Compound, Space group, System, experimental value, Functional, Remark, Result
4H-ZnS, P63mc, +3.6% shear strain between [0001] and [1-100], unstrained ZnS (phase not stated): hole mass = 0.58 m_e, optB88-vdW, -, hole mass (harmonic mean over directions) 0.434 m_e; energy relative to the unstrained cell 2.038 meV/atom; shear stress 0.920 GPa
AlIn5P5Sb, "Pmm2, #25", -, -, r²SCAN, doubtful, hole mass (harmonic mean over directions) 0.200 m_e
C6Br4S4, "P21/c, #14", -, -, r2SCAN+D3(BJ), -, hole mass (harmonic mean over directions) 1.265 m_e
C14H24Pb2, C2/m, -, -, r2SCAN+rVV10, doubtful, hole mass (harmonic mean over directions) 3.152 m_e